{"formula": "Cl_O in amorphous In-Ga-Zn-O (In:Ga:Zn = 1:3:2)", "case": "at an O site originally bonded to Ga at 1.85 Å, In at 2.09 Å, In at 2.09 Å", "xc": "HISS", "remark": "a learned potential made the glass; not checked against measurements; one site in one model", "energy change on filling the oxygen vacancy from ½Cl2 (charge 0 before and +1 after, Fermi level at the conduction band edge, negative if favourable) [eV]": -0.91}